DFT results

rev-vdW-DF2 predicts that CH2CH2OH adsorbed on Rh(111) precovered with hexafluoroacetylacetonate at 1.3 per nm² (1.57 nm² cell, hfac: hexafluoroacetylacetonate) has a shortest bond from adsorbate C to surface Rh of 2.10 Å, a shortest bond from adsorbate O to surface Rh of 2.14 Å, a longest C-H bond length within the adsorbate of 1.11 Å, a C-C bond length within the adsorbate of 1.51 Å, a C-O bond length within the adsorbate of 1.46 Å and a O-H bond length within the adsorbate of 0.99 Å.